Simulation summary

In6Ag3Ba2 [P-62m] was studied in r²SCAN, where its heat of formation equals -0.4 eV/atom. Rh8Sn [I4/mmm] was studied in AM05 (remark: doubtful: it includes the strain energy of another functional's geometry), where its heat of formation equals -0.1 eV/atom. Within SCAN+rVV10, Zr5Te2S2 [C2/m] (remark: doubtful: it includes the strain energy of another functional's geometry) is found to have a heat of formation of -1.2 eV/atom. Within HSE, Zr2TiSnO8 [Pmma] is found to have a heat of formation of -3.0 eV/atom. Within SCAN, Ag2GeS3 [Cmc2_1] (remark: doubtful: it includes the strain energy of another functional's geometry) is found to have a heat of formation of -0.3 eV/atom. In the lab, it shows a formation enthalpy of -198 kJ/mol (298 K, EMF). BaCuPS4 [I-4] was studied in r2SCAN+SOC (remark: doubtful: it includes the strain energy of another functional's geometry), where its heat of formation equals -1.0 eV/atom. Within HSE, stillwellite-type strontium borophosphate is found to have a heat of formation of -2.9 eV/atom. Within HSE, ZrCu2In [Fm-3m] (remark: doubtful: it includes the strain energy of another functional's geometry) is found to have a heat of formation of -0.3 eV/atom. Cr3Si [Pm-3n] was studied in MS1 (remark: doubtful: it includes the strain energy of another functional's geometry), where its heat of formation equals -0.1 eV/atom. Experimentally, Cr3Si (Pm-3n) has a formation enthalpy of -30 kcal/mol (298 K). Ga3AlIn6P2As8 [C2] was studied in GAM (remark: doubtful: it includes the strain energy of another functional's geometry), where its heat of formation equals -0.1 eV/atom. In5NP3As [R3m] was studied in GGA-PBEsol, where its heat of formation equals 0.0 eV/atom. Y6Al2C [Fm-3m] was studied in PET-OMat-S (machine-learned potential), where its heat of formation equals -0.3 eV/atom.